Simulation summary

Compound, Symmetry, System, Functional, Density of states within about 0.2 eV of the Fermi level [states/eV per atom], Spin polarisation near the Fermi level [%], Largest spin moment on one atom [μB]
orthorhombic Ni₃Fe₂Mn (110), "Pmmm, No. 47", film thickness 6.1 Å, PBEsol, 0.949, -47.24, 3.443